Computed values

Crystal, Symmetry, Theory, Calculated band gap [eV]
KAlSe2, I-42d, DFT (PBE), 2.66